First-principles data

At the PBE+D3(BJ) level, Sb2SSeTe [R3m] shows a single-crystal elastic constant C13 of 24.46 GPa, a single-crystal elastic constant C33 of 44.61 GPa, a single-crystal elastic constant C44 of 32.31 GPa and a ν (Hill average) of 0.238.
At the r2SCAN meta-GGA level, the neutral Pt vacancy (site 2 of 3) in PdPtGe [P1] (27-atom host supercell) shows a DOS near E_F (about ±0.4 eV) of 0.236 states/eV per atom.